- single C adatom on the Co(0001) surface: RPBE nearest-neighbor Co distance at the lowest-energy site 1.79 Å, vertical distance above the outermost atom of the clean surface, at the minimum-energy site 0.99 Å, Bader partial charge at the energetically preferred site -0.69 e, abs(μ_spin) on the adatom (Hirshfeld, lowest site) 0.14 μB, energy in the hcp hollow less that in the fcc hollow -0.235 eV